| Compound | System | Method | Distance between F and its nearest neighbor Zr in the +1 charge state [angstrom] | F displacement from the ideal lattice site, charge state +1 [angstrom] | Distance between F and its nearest neighbor Zr in the -1 charge state [angstrom] | F displacement from the ideal lattice site, charge state -1 [angstrom] |
|---|---|---|---|---|---|---|
| tetragonal zirconia | F on the O site | DFT-HSE06 | 2.18 | 0.12 | 2.13 | 0.45 |